Computed values

When an intermediate of the gas-phase reaction Al(CH3CH(CH3)O)(CH3)2 + Si(NH2)(OSiH3)3 → Al(CH3)2(NH2) + Si(OSiH3)3(OCH(CH3)2) (singlet, with both the old and the new bonds; second reactant: a molecular model of an amino group on oxide; surface modeled: silicon oxynitride) is calculated with ωB97X-D3(BJ), the Al-O distance (bond that the reaction breaks) is 1.89 Å, the Al-O Mayer bond order (bond that the reaction breaks) is 0.54, the Si-N distance (bond that the reaction breaks) is 1.94 Å, the Si-N Mayer bond order (bond that the reaction breaks) is 0.93, the Al-N distance (bond that the reaction forms) is 1.91 Å and the Al-N Mayer bond order (bond that the reaction forms) is 0.72.

When the first transition state in the aqueous cleavage of the Al-O bond of Al(OH)2(H2O)-OSi(OH)3 (a cluster model of a silicate of Al) by two HF (3 further explicit waters, etchant at 1 mol/L, its parts already together, a path on which the metal first binds the new group; at this point: Al-F forms and H transfer) is calculated with B3LYP-D4/C-PCM, the Al-O distance (bond to the leaving group) is 1.725 Å, the magnitude of the imaginary frequency is 81 cm-1, the Al-F distance (forming bond) is 2.614 Å and the angle between the forming bond and the bond to the leaving group is 82 degrees.

When an intermediate of the gas-phase reaction Al(CH3CH(CH3)O)(CH3)2 + cyclo[OSiH2OSiH2OSiH2] → Al(OSiH2OSiH2OSiH2OCH(CH3)2)(CH3)2 (singlet, with both the old and the new bonds; second reactant: a molecular model of a siloxane ring of three Si; surface modeled: silica) is calculated with ωB97X-D3(BJ), the Al-O distance (bond that the reaction breaks) is 1.81 Å, the Al-O Mayer bond order (bond that the reaction breaks) is 0.68, the Si-O distance (bond that the reaction breaks) is 1.77 Å, the Si-O Mayer bond order (bond that the reaction breaks) is 0.76, the Al-O distance (bond that the reaction forms) is 1.90 Å and the Al-O Mayer bond order (bond that the reaction forms) is 0.55.

When the second transition state in the aqueous cleavage of the Al-O bond of [Al(OH)3-OSi(OH)3]⁻ (a cluster model of a silicate of Al) by HF (3 further explicit waters, etchant at 1 mol/L, a path on which the metal first binds the new group; at this point: 2 H transfers) is calculated with B3LYP-D4/C-PCM, the Al-O distance (bond to the leaving group) is 1.966 Å and the magnitude of the imaginary frequency is 191 cm-1.